DFT results

Crystal & Space group & Functional & Remark & Hole mass (harmonic mean over directions) [m_e] \\
\hline
tetragonal ordered Cs$_{0.5}$Rb$_{1.5}$N$_{3}$I & P4 & rMS-RPBEl & doubtful & 4.502 \\
rhombohedral KYSSe & R3m & r²SCAN & - & 0.553 \\
tetragonal CaSiN$_{2}$ & I$\bar{4}$2d & MS0 & - & 1.333 \\
trigonal Be$_{3}$Hg$_{2}$ZnTe$_{6}$ & P3m1 & rev-vdW-DF2+U & doubtful: the gap is so narrow that the bands may be inverted & 0.149 \\
monoclinic RhAlBr$_{6}$ & C2 & mBEEF & doubtful & 2.933 \\
monoclinic ordered CsAcSe$_{0.5}$S$_{1.5}$ & Pm & PBEsol & doubtful & 0.708 \\
KNa2VSe4 & I-42m & r²SCAN & - & 1.056 \\
In5PAs4 & I-4 & r²SCAN & doubtful: the gap is so narrow that the bands may be inverted & 0.053 \\